Ca2Zn4InAl3 (space group P-4m2) / r²SCAN / formation energy: -0.29 eV/atom
MoO(PO4) (space group P-1) / HSE06 / calculated band gap: 2.30 eV
Na2SrPaF8 (space group I-4m2) / r²SCAN / electron mass (along c): 46 m_e
NiRh (space group C2/m) / r²SCAN / unscreened plasma energy of free electrons: 6.01 eV / least unscreened plasma energy over polarisations: 4.97 eV / lowest plasmon: 23.88 eV / plasmonic quality −ε1/ε2 at 633 nm: 0.64 / sunlight absorbed by an opaque piece: 25 % / daylight through a 10 nm film: 14 %
La2Pd3Zn4In (space group P-4m2) / r²SCAN / bulk modulus: 91 GPa
MgCr7(SO4)12 (space group P1) / HSE06 / calculated gap of one spin: 5.29 eV
copper monoselenide (CuSe) (space group Cmcm) / r²SCAN / wavelength (dip in reflectance): 660 nm / reflectance (dip in reflectance): 25 %
Nb2Ni3Ge (space group P63/mmc) / r²SCAN / site moments (Nb): 0.56 μB / site moments (Ni): 0.59 μB
LaY2Ru (space group Pnma) / r²SCAN / formation energy: -0.29 eV/atom
PbMnNpO5 (space group P-1) / r2SCAN+U / electrons per atom (filled shells, Np 6d): 1.7 / band centre from the valence band top (filled shells, Np 6d): -4.15 eV / electrons per atom (filled shells, Np 5f): 3.6 / band centre from the valence band top (filled shells, Np 5f): -2.07 eV / electrons per atom (filled shells, O 2p): 4.7 / band centre from the valence band top (filled shells, O 2p): -3.01 eV
NaBiGe2Cl8 (space group P-1) / r2SCAN+rVV10 / formation energy: -1.22 eV/atom
Y2Ni3AlGe4 (space group P-4m2) / r²SCAN / absorption of a small sphere in water (400 to 700 nm): 15 μm²/μm³ / absorption of a small sphere in water (700 to 1350 nm): 7.5 μm²/μm³
C10H8Cl2HgN2S2 (space group C2/c) / r2SCAN+rVV10 / mean electron effective mass: 6.50 m_e
Li12UN6 (space group R-3) / r²SCAN / volume: 10.6 Å³/atom
Na2PbVBr6 (space group R3) / r2SCAN+U+rVV10 / volume: 29.2 Å³/atom
Pd2Pt4Cu (space group C2/m) / r²SCAN / permittivity at 633 nm (ε1): -22 / permittivity at 633 nm (ε2): 22
MgPd3Au (space group C2/c) / r²SCAN / volume: 15.7 Å³/atom
ScU3O10 (space group P-1) / r2SCAN+U shifted to the HSE06 gap / refractive index at 589 nm (at 42° from b): 2.14 / refractive index at 589 nm (at 47° from a): 2.15 / refractive index at 589 nm (at 32° from c): 2.21
HfSnBr6 (space group P-31c) / r2SCAN+rVV10 / hole mass (in the ab plane): 2.3 m_e / hole mass (along c): 2.3 m_e
cubic silicon pyrophosphate (space group Pa-3) / r2SCAN with spin–orbit coupling / valence split off energy: 0.010 eV / valence spin splitting: 0.00 meV / valence spin splitting coefficient α: 0.00 eV Å / conduction spin splitting: 0.00 meV / conduction spin splitting coefficient α: 0.00 eV Å
Sc3ZrC2Se2 (space group P3m1) / r²SCAN / colour CIELAB (L*): 70 / colour CIELAB (a*): 1 / colour CIELAB (b*): 3 / colour CIELAB (C*): 4
K2Cu2PaS4 (space group C2/m) / HSE06 / calculated band gap: 1.47 eV
Th4Si2AsSe (space group I4/mmm) / r2SCAN+rVV10 / resistivity times mean free path along worst axis: 16.4 ×10⁻¹⁶ Ω m²
CrVO3 (space group P1) / r2SCAN+U / mean electron effective mass: 4.80 m_e